DFT results

the reaction Rh(C2H4)2(Cp)* → Rh(C2H4)2* + (Cp)* on Al/Rh-terminated RhAl(110) by rev-vdW-DF2 (remark: this method puts whole depositions too far uphill) => reaction energy (each species adsorbed separately) -1.51 eV
an adlayer of atomic Pt on Si-terminated PtSi(011) (axes b < a < c), 1.58 nm² cell by RPBE//rev-vdW-DF2 (remark: not checked against measurements; the surface itself rearranges; at best metastable in rev-vdW-DF2; lies above a mixture of thinner and denser layers in rev-vdW-DF2; may be far too high, as forms that rebuild the surface were set aside) => mean formation energy per adsorbate (13.3 per nm², against Pt(s)) -0.06 eV, mean formation energy per adsorbate (15.2 per nm², against Pt(s)) -0.07 eV, mean formation energy per adsorbate (15.8 per nm², against Pt(s)) -0.06 eV
gaseous NbF2Cl3, name: trichlorodifluoroniobium by ωB97M-V without VV10//ωB97X-D3(BJ) (remark: not checked against measurements) => mean static electronic polarizability 13.0 Å³
intermetallic BaCd₂ (Imma), r2SCAN-relaxed structure, a < b < c by HSE06 + Boltzmann transport with a constant mean free path (remark: not checked against measurements) => transverse orbital magnetoresistance Δρ/ρ (averaged over three axes, with field times mean free path at 100 T nm) 4.7 %, transverse orbital magnetoresistance Δρ/ρ (averaged over three axes, with field times mean free path at 1000 T nm) 89 %, longitudinal orbital magnetoresistance Δρ/ρ (averaged over three axes, with field times mean free path at 100 T nm) 2.3 %, longitudinal orbital magnetoresistance Δρ/ρ (averaged over three axes, with field times mean free path at 1000 T nm) 28 %
gas-phase addition MoO2(acac)2 + H2 → MoH(O)(acac)2(OH), acac: acetylacetonate by ωB97M-V//ωB97X-D3(BJ) (remark: not checked against measurements) => reaction enthalpy at 298 K 73.0 kJ/mol, Gibbs energy of reaction at 100 °C and 1 bar 117.0 kJ/mol, Gibbs energy of reaction at 200 °C and 1 bar 129.2 kJ/mol, Gibbs energy of reaction at 300 °C and 1 bar 141.7 kJ/mol, Gibbs energy of reaction at 400 °C and 1 bar 154.2 kJ/mol
a single Ru adatom on Co(0001) with W in a quarter of its top layer by transition-state theory on r2SCAN+rVV10 with RPBE's prefactor (remark: not checked against measurements; functionals disagree on its spin; the added element's arrangement is assumed) => rate per path of hopping in the easiest direction (25 °C) 1.9e+10 s⁻¹, rate per path of hopping in the easiest direction (100 °C) 5.2e+10 s⁻¹
Ti at the interface of a Σ7 (0001) twist bicrystal of hcp Ru, replacing Ru, 2.26 solute atoms per nm² by PBEsol + Landauer transport (remark: the same calculation in r2SCAN missed its lab check on pure metals' clean boundaries; the solute changed the boundary's structure; may not be converged) => specific resistance added to the clean boundary's 0.051 fΩ m², specific resistance 0.676 fΩ m², mean electron reflection probability 53.1 %, Landauer conductance per area 0.7858 ×10¹⁵ S/m²
antipolar Pbca-ZrO₂ with 12.5% of the host cations replaced by lutetium and 12.5% by tantalum, no applied stress, one SQS realization with cell contents Zr₂₄Lu₄Ta₄O₆₄ by PBEsol (remark: not checked against measurements) => energy relative to the polar Pca21 phase -11.7 meV per formula unit